CaF2 (space group Fm-3m); HSE06+D3; cell length a 5.417 Å; vs experimental value: a = 5.463 Å
B6 Ba1 (space group Pm-3m); LAK; cell length a 4.291 Å; vs experimental value: a = 4.28 Å (CaB6 type, X-ray diffraction)